Calculated properties

- SmGdCrNiSi4 (Pmmn), (101) surface: r2SCAN work function Φ 3.0 eV